We ran r2SCAN+rVV10 on La2Th2Pu in I4/mmm and found that its net magnetic moment μ is 0.00 μB/atom. When GeTa2O7 in P2_1/c is calculated with r2SCAN+rVV10, the net magnetic moment μ is 0.00 μB/atom. We ran r²SCAN on Ca3SeF4 in R-3m and found that its net magnetic moment μ is 0.00 μB/atom. We ran r2SCAN+rVV10 on Mn2VTe5 in C2/m and found that its net magnetic moment μ is 1.14 μB/atom. When KZnP in P6_3/mmc is calculated with r2SCAN+rVV10, the net magnetic moment μ is 0.00 μB/atom. We ran r2SCANh on Mg11Ni2Mn7Ge10O40 in R-3m (remark: the magnetic order is undecided) and found that its net magnetic moment μ is 0.13 μB/atom. We ran r²SCAN on PtAu2O5 in P2_1/c and found that its net magnetic moment μ is 0.00 μB/atom. We ran r2SCAN+U on ZnNiZrO4 in P4122 and found that its net magnetic moment μ is 0.00 μB/atom. We ran r²SCAN on MgMnPd2 in Pmma and found that its net magnetic moment μ is 0.00 μB/atom. When CuBi in R-3m is calculated with optB86b-vdW, the net magnetic moment μ is 0.00 μB/atom. We ran r2SCAN+rVV10 on In2AlAsP2 in R-3m and found that its net magnetic moment μ is 0.00 μB/atom. When CaTiC in P4/nmm is calculated with r²SCAN, the net magnetic moment μ is 0.00 μB/atom. We ran r²SCAN on ZrO(CO3) in P21/c and found that its net magnetic moment μ is 0.00 μB/atom. When Pd2AuGaO5 in P2/m is calculated with r²SCAN, the net magnetic moment μ is 0.00 μB/atom. We ran r2SCAN+U on Na2Mn(SO4)2 in C2/c and found that its net magnetic moment μ is 0.00 μB/atom. We ran r2SCAN+rVV10 on Sn4GeS10 in R-3m and found that its net magnetic moment μ is 0.00 μB/atom.